Relaxed structures from a DFT study of C on Si's site at the Frank partial of vacancy type in Si (Fd-3m)

They can include metastable forms and reference structures, such as a clean host or a free molecule. Learned potentials proposed many of the starting structures, and made any amorphous part.

The defect in the dipole's cell (CSi615), relaxed in r2SCAN:
616
Lattice="21.269 -20.057 -2.2998 19.0102 20.057 1.6686 0 0 15.3992" pbc="T T T"
Si 31.86 -7.057 -0.556
Si 34.038 -6.056 -0.588
Si 34.048 -3.662 -0.61
Si 29.575 -3.177 -0.607
Si 36.275 -2.784 -0.624
Si 18.389 -17.273 -0.362
Si 20.677 -16.524 -0.359
Si 22.988 -13.386 -0.362
Si 23.02 -11.035 -0.366
Si 29.713 -10.598 -0.447
Si 25.249 -10.164 -0.395
Si 25.282 -7.807 -0.394
Si 20.737 -7.292 -0.357
Si 27.472 -6.81 -0.433
Si 20.733 -4.984 -0.351
Si 27.501 -4.438 -0.418
Si 22.935 -4.205 -0.361
Si 18.6 -1.132 -0.365
Si 20.73 -14.175 -0.343
Si 16.178 -13.318 -0.302
Si 16.197 -10.955 -0.293
Si 18.478 -10.337 -0.328
Si 18.498 -8.018 -0.335
Si 14.018 -6.874 -0.292
Si 14.036 -4.54 -0.328
Si 16.343 -4.165 -0.343
Si 22.77 -1.922 -0.291
Si 11.76 -9.701 -0.188
Si 11.728 -7.316 -0.16
Si 24.881 -1.099 -0.222
Si 7.358 -6.049 -0.081
Si 24.874 1.172 -0.123
Si 7.391 -3.631 -0.041
Si 9.66 -2.881 -0.046
Si 2.815 -0.38 0.042
Si 27.159 1.393 0.019
Si 7.311 0.441 0.131
Si 9.547 -0.344 0.243
Si 30.745 0.362 1.043
Si 32.969 -0.431 1.186
Si 30.733 -3.896 1.321
Si 32.911 -2.868 1.305
Si 13.182 -1.362 1.277
Si 39.695 -0.376 1.301
Si 37.446 0.398 1.274
Si 30.635 2.915 1.252
Si 30.72 -6.325 1.371
Si 15.46 -1.134 1.434
Si 32.888 3.657 1.367
Si 32.916 6.081 1.405
Si 26.364 -13.256 1.537
Si 26.393 -10.88 1.525
Si 28.575 -9.882 1.485
Si 28.613 -7.493 1.479
Si 24.122 -7.135 1.538
Si 26.312 -3.857 1.529
Si 15.438 1.131 1.53
Si 28.562 7.356 1.483
Si 28.525 9.746 1.518
Si 21.839 -17.285 1.567
Si 24.103 -16.488 1.564
Si 17.312 -14.122 1.614
Si 24.134 -14.126 1.56
Si 19.589 -13.421 1.589
Si 19.62 -11.082 1.591
Si 21.874 -10.314 1.564
Si 15.107 -10.091 1.64
Si 21.896 -7.981 1.564
Si 15.106 -7.746 1.627
Si 17.396 -7.238 1.592
Si 17.419 -4.94 1.582
Si 24.124 -4.807 1.555
Si 19.638 -4.222 1.577
Si 12.965 -3.649 1.595
Si 19.616 -1.916 1.567
Si 21.759 -1.144 1.629
Si 17.547 1.951 1.605
Si 23.999 4.187 1.642
Si 26.322 4.557 1.598
Si 26.279 6.897 1.607
Si 24.085 10.978 1.616
Si 24.095 13.341 1.625
Si 12.835 -10.644 1.714
Si 26.08 -1.566 1.709
Si 21.715 1.157 1.679
Si 17.368 4.23 1.68
Si 12.779 4.423 1.741
Si 19.57 5.006 1.672
Si 19.555 7.313 1.676
Si 14.996 7.806 1.715
Si 21.794 8.038 1.656
Si 15.025 10.166 1.715
Si 21.804 10.357 1.65
Si 17.253 11.042 1.686
Si 17.28 13.395 1.681
Si 19.536 14.187 1.662
Si 19.561 16.538 1.668
Si 21.835 17.292 1.661
Si 8.415 -6.997 1.826
Si 10.657 -6.362 1.789
Si 10.661 -3.944 1.837
Si 23.861 1.919 1.78
Si 12.804 6.8 1.754
Si 10.565 10.596 1.768
Si 3.975 -3.552 1.91
Si 6.245 -2.8 1.9
Si 3.987 2.802 1.943
Si 10.694 3.149 1.933
Si 6.224 3.662 1.935
Si 6.237 6.056 1.91
Si 8.417 7.055 1.877
Si 6.193 -0.386 2.03
Si 27.697 0.138 2.011
Si 3.954 0.409 1.979
Si 10.568 0.683 2.225
Si 29.732 -0.657 2.93
Si 12.609 -0.113 3.144
Si 34.08 0.404 3.139
Si 34.046 -3.652 3.235
Si 29.593 -3.129 3.234
Si 36.279 -2.788 3.226
Si 36.315 -0.393 3.19
Si 31.86 -7.054 3.295
Si 34.037 -6.048 3.261
Si 34.025 2.818 3.275
Si 36.29 3.57 3.261
Si 29.63 3.968 3.287
Si 31.867 7.023 3.349
Si 29.713 -10.597 3.404
Si 27.48 -6.79 3.415
Si 27.512 -4.41 3.428
Si 16.458 -1.896 3.379
Si 14.23 1.587 3.45
Si 29.627 6.389 3.38
Si 18.431 -17.276 3.512
Si 20.702 -16.522 3.504
Si 20.734 -14.172 3.51
Si 22.991 -13.382 3.489
Si 16.181 -13.319 3.549
Si 23.025 -11.03 3.485
Si 18.478 -10.339 3.521
Si 25.254 -10.157 3.455
Si 18.496 -8.02 3.514
Si 25.289 -7.796 3.455
Si 20.735 -7.295 3.493
Si 20.729 -4.989 3.498
Si 14.036 -4.543 3.521
Si 16.342 -4.166 3.506
Si 22.93 -4.213 3.489
Si 18.602 -1.133 3.483
Si 18.556 1.167 3.533
Si 25.188 7.764 3.541
Si 25.179 10.111 3.53
Si 27.45 10.67 3.464
Si 16.197 -10.957 3.556
Si 14.018 -6.877 3.557
Si 22.761 -1.932 3.559
Si 24.87 -1.112 3.63
Si 20.699 1.938 3.595
Si 27.335 3.674 3.559
Si 13.982 3.872 3.641
Si 20.681 4.243 3.585
Si 16.175 4.821 3.618
Si 22.906 4.957 3.573
Si 16.166 7.147 3.631
Si 22.9 7.256 3.575
Si 18.393 7.994 3.607
Si 18.407 10.327 3.606
Si 13.883 10.884 3.646
Si 20.661 11.097 3.581
Si 13.909 13.26 3.635
Si 20.683 13.437 3.582
Si 16.135 14.138 3.609
Si 22.96 14.14 3.558
Si 16.152 16.503 3.6
Si 18.41 17.303 3.594
Si 11.76 -9.713 3.656
Si 11.728 -7.324 3.687
Si 24.846 1.153 3.73
Si 11.667 7.493 3.692
Si 11.703 9.882 3.687
Si 7.359 -6.053 3.766
Si 7.391 -3.634 3.807
Si 9.66 -2.881 3.803
Si 9.559 6.324 3.801
Si 2.814 -0.379 3.891
Si 0.565 0.394 3.866
Si 27.124 1.385 3.881
Si 7.36 2.878 3.864
Si 9.546 3.894 3.852
Si 7.31 0.442 3.98
Si 9.546 -0.344 4.092
Si 30.74 0.368 4.922
Si 32.969 -0.426 5.04
Si 13.184 -1.362 5.126
Si 37.451 0.396 5.128
Si 30.718 -6.315 5.218
Si 30.732 -3.88 5.168
Si 32.913 -2.864 5.157
Si 39.698 -0.378 5.153
Si 30.623 2.907 5.218
Si 32.886 3.656 5.216
Si 28.575 -9.877 5.334
Si 28.613 -7.487 5.328
Si 15.462 -1.134 5.283
Si 32.918 6.076 5.259
Si 28.562 7.341 5.34
Si 21.84 -17.285 5.434
Si 24.104 -16.488 5.423
Si 24.134 -14.125 5.412
Si 19.589 -13.422 5.44
Si 26.364 -13.255 5.387
Si 19.62 -11.082 5.441
Si 26.394 -10.878 5.375
Si 21.874 -10.314 5.414
Si 21.896 -7.981 5.413
Si 17.395 -7.239 5.441
Si 24.123 -7.135 5.388
Si 17.418 -4.941 5.431
Si 24.124 -4.807 5.403
Si 19.636 -4.224 5.426
Si 26.314 -3.857 5.378
Si 12.966 -3.649 5.444
Si 19.612 -1.918 5.417
Si 15.44 1.132 5.379
Si 28.526 9.733 5.37
Si 17.311 -14.122 5.466
Si 15.107 -10.092 5.489
Si 15.105 -7.747 5.476
Si 21.755 -1.147 5.479
Si 21.708 1.153 5.532
Si 17.55 1.95 5.455
Si 17.381 4.229 5.529
Si 23.966 4.186 5.511
Si 26.271 4.563 5.493
Si 19.588 5.004 5.521
Si 26.274 6.898 5.463
Si 19.558 7.311 5.526
Si 21.798 8.033 5.506
Si 21.807 10.353 5.5
Si 17.253 11.042 5.535
Si 24.088 10.974 5.465
Si 24.097 13.338 5.474
Si 17.28 13.395 5.531
Si 19.536 14.187 5.511
Si 19.561 16.538 5.517
Si 21.834 17.293 5.51
Si 12.835 -10.645 5.562
Si 10.657 -6.363 5.635
Si 26.074 -1.57 5.563
Si 23.851 1.916 5.635
Si 12.778 4.422 5.589
Si 12.804 6.799 5.603
Si 14.996 7.806 5.564
Si 15.026 10.165 5.565
Si 10.564 10.598 5.618
Si 8.415 -6.998 5.674
Si 10.661 -3.945 5.684
Si 6.245 -2.799 5.748
Si 8.416 7.056 5.728
Si 3.975 -3.551 5.759
Si 3.953 0.409 5.829
Si 3.978 2.803 5.793
Si 10.694 3.148 5.782
Si 6.219 3.662 5.785
Si 6.235 6.056 5.76
Si 6.191 -0.386 5.879
Si 27.691 0.134 5.864
Si 10.568 0.683 6.074
Si 29.727 -0.657 6.797
Si 36.314 -0.393 7.042
Si 12.609 -0.113 6.993
Si 34.078 0.404 6.993
Si 31.861 -7.054 7.138
Si 34.037 -6.048 7.11
Si 34.046 -3.652 7.085
Si 29.591 -3.13 7.088
Si 36.28 -2.788 7.077
Si 34.022 2.819 7.126
Si 36.288 3.57 7.113
Si 16.459 -1.896 7.229
Si 31.867 7.023 7.202
Si 22.989 -13.384 7.34
Si 23.022 -11.031 7.335
Si 29.713 -10.597 7.251
Si 25.252 -10.158 7.305
Si 25.288 -7.798 7.305
Si 20.734 -7.296 7.342
Si 27.479 -6.792 7.265
Si 20.728 -4.99 7.347
Si 27.51 -4.412 7.28
Si 22.928 -4.214 7.338
Si 18.602 -1.133 7.334
Si 14.23 1.586 7.299
Si 29.634 3.965 7.252
Si 29.627 6.386 7.251
Si 27.451 10.668 7.313
Si 18.389 -17.273 7.385
Si 20.678 -16.524 7.365
Si 20.73 -14.174 7.362
Si 16.176 -13.32 7.4
Si 16.195 -10.957 7.406
Si 18.477 -10.339 7.371
Si 18.495 -8.02 7.363
Si 14.018 -6.875 7.405
Si 14.036 -4.541 7.37
Si 16.342 -4.165 7.355
Si 22.756 -1.935 7.409
Si 18.555 1.167 7.386
Si 20.699 1.937 7.45
Si 27.334 3.669 7.43
Si 20.683 4.243 7.448
Si 22.901 7.255 7.43
Si 25.189 7.764 7.397
Si 25.18 10.111 7.384
Si 20.661 11.097 7.428
Si 20.683 13.437 7.431
Si 22.96 14.141 7.406
Si 18.411 17.301 7.445
Si 11.76 -9.704 7.501
Si 11.728 -7.318 7.534
Si 24.865 -1.116 7.483
Si 13.983 3.871 7.487
Si 16.176 4.82 7.462
Si 22.91 4.956 7.452
Si 16.166 7.147 7.48
Si 11.667 7.492 7.54
Si 18.393 7.994 7.455
Si 11.704 9.881 7.535
Si 18.407 10.327 7.455
Si 13.883 10.885 7.494
Si 13.909 13.262 7.483
Si 16.135 14.137 7.459
Si 16.154 16.501 7.451
Si 7.359 -6.05 7.613
Si 24.843 1.15 7.582
Si 7.39 -3.632 7.655
Si 9.66 -2.881 7.651
Si 2.814 -0.38 7.742
Si 0.566 0.394 7.718
Si 27.121 1.379 7.736
Si 7.361 2.878 7.712
Si 9.546 3.893 7.7
Si 9.559 6.324 7.65
Si 7.31 0.441 7.829
Si 9.546 -0.344 7.941
Si 30.738 0.368 8.795
Si 32.965 -0.429 8.894
Si 30.735 -3.897 9.012
Si 32.911 -2.867 9.008
Si 13.182 -1.362 8.976
Si 39.695 -0.376 9.004
Si 37.447 0.399 8.98
Si 30.721 -6.327 9.065
Si 15.461 -1.134 9.133
Si 32.882 3.656 9.069
Si 32.913 6.079 9.114
Si 26.365 -13.256 9.236
Si 26.393 -10.88 9.224
Si 28.575 -9.882 9.182
Si 28.613 -7.493 9.176
Si 24.12 -7.138 9.238
Si 26.309 -3.863 9.229
Si 15.438 1.131 9.23
Si 30.627 2.913 9.199
Si 28.566 7.349 9.201
Si 28.527 9.741 9.223
Si 21.846 -17.285 9.277
Si 24.109 -16.488 9.269
Si 17.3 -14.126 9.319
Si 24.135 -14.125 9.261
Si 19.581 -13.427 9.291
Si 19.614 -11.086 9.291
Si 21.87 -10.317 9.264
Si 15.108 -10.086 9.338
Si 21.892 -7.984 9.263
Si 15.106 -7.741 9.325
Si 17.397 -7.237 9.291
Si 17.419 -4.939 9.281
Si 24.12 -4.81 9.253
Si 19.638 -4.222 9.276
Si 12.966 -3.649 9.294
Si 19.614 -1.916 9.269
Si 21.758 -1.145 9.332
Si 17.547 1.95 9.306
Si 26.281 6.897 9.319
Si 21.804 10.357 9.348
Si 24.085 10.979 9.314
Si 24.096 13.341 9.323
Si 12.833 -10.626 9.408
Si 26.068 -1.575 9.415
Si 21.713 1.156 9.385
Si 17.37 4.229 9.378
Si 24.004 4.183 9.383
Si 12.779 4.422 9.437
Si 26.327 4.558 9.383
Si 19.572 5.006 9.369
Si 19.556 7.312 9.376
Si 14.996 7.806 9.412
Si 21.795 8.038 9.355
Si 15.026 10.165 9.413
Si 17.254 11.042 9.385
Si 17.28 13.395 9.381
Si 19.536 14.187 9.361
Si 19.561 16.538 9.368
Si 21.834 17.293 9.36
Si 8.413 -6.989 9.522
Si 10.657 -6.362 9.485
Si 10.661 -3.943 9.535
Si 23.86 1.914 9.493
Si 12.804 6.799 9.452
Si 10.565 10.597 9.465
Si 3.975 -3.551 9.609
Si 6.246 -2.8 9.598
Si 3.987 2.802 9.644
Si 10.694 3.148 9.631
Si 6.225 3.662 9.634
Si 6.237 6.056 9.609
Si 8.417 7.056 9.576
Si 6.193 -0.386 9.729
Si 27.692 0.119 9.714
Si 3.955 0.409 9.679
Si 10.567 0.683 9.924
Si 29.714 -0.733 10.619
Si 12.608 -0.113 10.843
Si 34.066 0.42 10.842
Si 34.047 -3.66 10.932
Si 29.575 -3.186 10.933
Si 36.275 -2.782 10.927
Si 36.305 -0.383 10.891
Si 31.86 -7.057 10.99
Si 34.038 -6.054 10.959
Si 33.907 2.836 11.036
Si 36.218 3.567 10.996
Si 29.713 -10.598 11.101
Si 27.472 -6.811 11.114
Si 27.498 -4.44 11.128
Si 16.457 -1.896 11.079
Si 14.228 1.586 11.149
Si 29.626 6.406 11.119
Si 31.864 7.047 11.052
Si 18.411 -17.273 11.211
Si 20.691 -16.523 11.203
Si 20.731 -14.174 11.209
Si 22.989 -13.386 11.188
Si 16.17 -13.32 11.249
Si 23.02 -11.034 11.184
Si 18.473 -10.341 11.221
Si 25.25 -10.164 11.155
Si 18.493 -8.02 11.213
Si 25.282 -7.807 11.155
Si 20.734 -7.295 11.192
Si 20.73 -4.987 11.198
Si 14.036 -4.54 11.221
Si 16.343 -4.165 11.206
Si 22.932 -4.21 11.189
Si 18.6 -1.133 11.184
Si 18.553 1.167 11.235
Si 25.186 7.772 11.243
Si 25.176 10.118 11.231
Si 27.447 10.681 11.159
Si 16.188 -10.955 11.256
Si 14.019 -6.874 11.257
Si 22.763 -1.927 11.262
Si 24.875 -1.108 11.341
Si 20.697 1.938 11.299
Si 27.418 3.672 11.334
Si 13.98 3.871 11.338
Si 29.762 3.966 11.341
Si 20.668 4.244 11.29
Si 16.172 4.821 11.313
Si 22.889 4.962 11.285
Si 16.164 7.148 11.33
Si 22.897 7.261 11.277
Si 18.391 7.995 11.305
Si 18.406 10.328 11.305
Si 13.884 10.884 11.343
Si 20.66 11.098 11.279
Si 13.909 13.261 11.331
Si 20.683 13.438 11.281
Si 16.135 14.138 11.31
Si 22.96 14.142 11.256
Si 16.152 16.503 11.303
Si 18.41 17.303 11.295
Si 11.76 -9.703 11.355
Si 11.729 -7.316 11.386
Si 24.871 1.161 11.435
Si 11.667 7.493 11.389
Si 11.703 9.882 11.383
Si 7.358 -6.049 11.466
Si 7.391 -3.631 11.506
Si 9.66 -2.881 11.502
Si 9.547 3.894 11.55
Si 9.559 6.324 11.499
Si 2.815 -0.38 11.592
Si 0.567 0.395 11.568
Si 27.157 1.374 11.593
Si 7.363 2.877 11.562
Si 7.31 0.441 11.679
Si 9.547 -0.344 11.792
Si 30.739 0.209 12.591
Si 32.99 -0.457 12.735
Si 13.182 -1.362 12.826
Si 37.448 0.4 12.827
Si 30.718 -6.33 12.918
Si 30.728 -3.902 12.87
Si 32.914 -2.889 12.859
Si 39.696 -0.377 12.852
Si 32.57 3.69 12.935
Si 28.575 -9.884 13.033
Si 28.611 -7.496 13.028
Si 15.46 -1.134 12.983
C 30.653 3.486 12.969
Si 32.896 6.099 12.963
Si 28.56 7.386 13.042
Si 21.846 -17.285 13.123
Si 24.108 -16.488 13.117
Si 24.135 -14.126 13.11
Si 19.583 -13.426 13.137
Si 26.365 -13.257 13.086
Si 19.614 -11.086 13.14
Si 26.393 -10.881 13.074
Si 21.87 -10.317 13.113
Si 21.893 -7.984 13.113
Si 17.398 -7.236 13.142
Si 24.119 -7.14 13.088
Si 17.42 -4.938 13.131
Si 24.121 -4.812 13.103
Si 19.639 -4.222 13.126
Si 26.31 -3.871 13.08
Si 12.966 -3.649 13.145
Si 19.613 -1.916 13.118
Si 15.437 1.131 13.08
Si 28.516 9.768 13.073
Si 17.302 -14.124 13.16
Si 15.109 -10.085 13.191
Si 15.107 -7.74 13.177
Si 21.756 -1.144 13.181
Si 21.714 1.156 13.231
Si 17.546 1.951 13.156
Si 17.369 4.23 13.229
Si 23.957 4.192 13.215
Si 26.264 4.564 13.195
Si 19.571 5.007 13.219
Si 26.276 6.904 13.161
Si 19.554 7.313 13.226
Si 21.793 8.039 13.205
Si 21.804 10.358 13.199
Si 17.253 11.042 13.235
Si 24.085 10.98 13.165
Si 24.095 13.343 13.174
Si 17.28 13.396 13.231
Si 19.536 14.187 13.211
Si 19.561 16.539 13.217
Si 21.835 17.293 13.21
Si 12.834 -10.621 13.269
Si 10.657 -6.362 13.338
Si 26.087 -1.582 13.263
Si 23.86 1.919 13.335
Si 12.778 4.422 13.288
Si 12.804 6.8 13.302
Si 14.995 7.806 13.263
Si 15.025 10.166 13.263
Si 10.565 10.595 13.315
Si 8.412 -6.988 13.377
Si 10.662 -3.943 13.385
Si 6.246 -2.8 13.449
Si 8.417 7.055 13.426
Si 3.975 -3.551 13.46
Si 3.955 0.408 13.529
Si 3.987 2.802 13.493
Si 10.694 3.148 13.482
Si 6.225 3.661 13.484
Si 6.237 6.055 13.459
Si 6.193 -0.386 13.579
Si 27.716 0.112 13.561
Si 10.567 0.683 13.774
Si 29.738 -0.72 14.482
Si 29.78 3.988 14.632
Si 36.305 -0.385 14.737
Si 12.608 -0.113 14.694
Si 34.066 0.415 14.686
Si 33.913 2.834 14.771
Si 36.222 3.57 14.779
Si 16.457 -1.896 14.929
Si 29.629 6.416 14.923
Si 31.867 7.053 14.904
Si 14.228 1.587 15
Si 27.443 3.677 15.048
Si 27.445 10.683 15.017
Si 18.554 1.167 15.084
Si 20.698 1.939 15.146
Si 20.664 4.244 15.143
Si 22.883 4.962 15.139
Si 22.896 7.261 15.127
Si 25.186 7.771 15.091
Si 25.175 10.117 15.082
Si 20.66 11.098 15.129
Si 20.683 13.438 15.131
Si 22.96 14.142 15.107
Si 18.41 17.302 15.145
Si 13.98 3.872 15.189
Si 16.172 4.821 15.164
Si 16.164 7.148 15.18
Si 11.667 7.493 15.24
Si 18.391 7.995 15.156
Si 11.703 9.882 15.235
Si 18.406 10.328 15.155
Si 13.884 10.884 15.194
Si 13.909 13.261 15.183
Si 16.134 14.139 15.159
Si 16.152 16.504 15.151
Si 0.567 0.394 15.416
Si 7.363 2.878 15.413
Si 9.547 3.894 15.4
Si 9.559 6.324 15.35
